Calculated properties

Calculations on Ir2PdPtO8 (space group Immm) with DFT-LDA (remark: doubtful: it includes the strain energy of another functional's geometry) yield a mixing energy relative to IrPdO4 and IrPtO4 in the Cmmm structure of -4.648 meV per atom.